Calculated properties

formula  space group  case  functional  electronic density of states near the Fermi level (within about 0.4 eV) [states/eV per atom]
Ta2BP  P63/mmc  neutral P vacancy, 32-atom cell  r²SCAN  0.264